Simulation summary

α-quartz O2Si, vanadium substitutional on Si, charge 0, spin 1/2, about C2 symmetry, nucleus: Si with 4 O at 1.61 to 1.62 Å, 3.18 Å from the atom with the most spin, mean of 2 alike
functional: HSE06 hybrid DFT
remark: the isotropic part lacks core polarization
²⁹Si principal hyperfine coupling constant (smallest in magnitude): -1.30 MHz
²⁹Si principal hyperfine coupling constant (intermediate in magnitude): -1.84 MHz
largest-magnitude principal component of A(²⁹Si): -3.85 MHz

Pbcn Hf0.5Zr0.5O2 (100) slab in vacuum (4 cation layers), indexed with a = 4.9 Å, b = 5.7 Å, c = 5.2 Å, alternating Hf/Zr layers, no adsorbates
functional: one-shot HSE06 on r2SCAN+rVV10 orbitals and geometries
remark: not checked against measurements; the k-mesh can miss a band edge
mean electron affinity χ of the two faces, referenced to the bulk conduction band minimum: 2.32 eV

amorphous Si3N4 film surface with NH2 and NH site densities of 4.3 and 4.3 nm⁻², respectively, reaction N-H* + Ru(C6H6)(chd) → N-Ru(C6H6)(chd·H)* (Ru(C6H6)(chd) = (benzene)(1,3-cyclohexadiene)ruthenium) at a full inhibitor layer of acetic acid (bound by AcOH + NH2* → C2H3O2* + NH3; 4.3 per nm²), less one molecule per cell,, lateral cell area: 1.16 nm²
functional: HSE06-D3(BJ)//r2SCAN+rVV10
remark: not checked against measurements; a spectator ligand has slipped on or left its metal; its edge-sharing tetrahedra may be unusually reactive; one patch of a glass that a learned potential made; the slab has a lower form
transition-state level, with the zero of energy at the separated reactants: 1.40 eV
ETS − EIS, with the adsorbed state as initial state (IS): 2.25 eV
ETS(inhibited) − ETS(uninhibited), each at its best site: 0.45 eV
E(adsorbed products) − E(separated reactants): 0.45 eV

van der Waals stack of 5 MoS2 monolayers arranged as AbA CaC AbA CaC AbA, site order: bottom to top, uppercase = anion
functional: r2SCAN+rVV10
cell parameter a (kept at the isolated-layer value): 3.171 Å
out-of-plane potential difference (top minus bottom, in vacuum): 0.0 mV
out-of-plane 2D polarization (positive upward): 0.000 pC/m

CoSi (P2_13, No. 198), oxygen trapped by the silicon vacancy, O coordinated by 1 Si and 3 Co, vacancy formation energy included, O from H2O releasing H2, removed Si referenced to elemental Si
functional: RPBE on rescaled r2SCAN geometries
remark: not checked against measurements
energy of solution ΔE_sol (ZPE not included): 4.46 eV
E_sol incl. r2SCAN ZPE: 4.26 eV

Fe on W's site beside an adatom of H in free-standing monolayer 2H-WSe2
functional: dielectric-dependent range-separated hybrid r2SCAN
remark: the same atoms are lower as another defect; such values missed their lab check
ε(0/1+) − Ev: 0.77 eV
donor ionization energy (0/1+): 1.81 eV
absolute (+1/0) transition level (vacuum level = 0): -5.00 eV
acceptor ionization energy (1−/0): 1.48 eV
Ec − ε(1−/0): 1.09 eV
absolute (0/-1) transition level (vacuum level = 0): -4.28 eV

free-standing rutile (P42/mnm) GeO2(100) slab with 4 cation layers, unpassivated
functional: LDA on r2SCAN+rVV10 geometries
remark: not checked against measurements
surface energy σ (mean of both faces): 1.37 J/m^2
E − E_bulk(rutile, P42/mnm): 541.2 meV per cation
abs(E_vac(top face) − E_vac(bottom face)): 0.00 eV

Ca2Hg (Pnma, No. 62), structure optimized with r2SCAN, axes chosen so that c > a > b
functional: r2SCAN + spin-orbit coupling
average Fermi velocity: 3.38 ×10⁵ m/s